Simulation summary

Al2GaN6Sc3 (space group #164) by GGA-PBEsol → static ε_r 34.9
Br2Cl4HfRb2 (space group #87) by r²SCAN+D3(BJ)-ATM → static ε_r 6.3